Crystal  Space group  Functional  Density [g/cm3]  Average distance from each atom to its closest neighbor [Å]  Lattice parameter a [Å]  b-axis lattice constant [Å]  Length of lattice vector c [Å]  ⟨d⟩ from the Mn site to its 12 NNs [Å]
MnPd2Co2Fe5  Amm2  GGA-PBEsol  9.294  2.418  2.731  4.125  21.09  2.536